Calculated properties

θ-Al2O3 in C2/m, defect pair of N on the O site and an interstitial H atom, charge -1, spin 1/2, on the O site with 3 Al at a mean 1.83 Å, about Cs symmetry, nucleus: Al with 6 O at 1.78 to 2.03 Å, 4.69 Å from the atom with the most spin; HSE06 (remark: this charge is never the stable one; the isotropic part lacks core polarization); ²⁷Al isotropic hyperfine coupling constant: 75.1 MHz; ²⁷Al dipolar hyperfine coupling b (A_∥ = a_iso + 2b): 2.55 MHz
w-AlN, defect pair of Ge on the Al site and Zr on the Al site, charge +1, spin 1/2, about Cs symmetry, nucleus: Al with 4 N at 1.87 to 1.92 Å, 2.94 Å from the atom with the most spin, mean of 2 alike; r2SCAN on HSE06 geometries (remark: this charge is never the stable one; the isotropic part lacks core polarization); ²⁷Al isotropic hyperfine coupling constant: 8.74 MHz; ²⁷Al dipolar hyperfine coupling b (A_∥ = a_iso + 2b): -0.45 MHz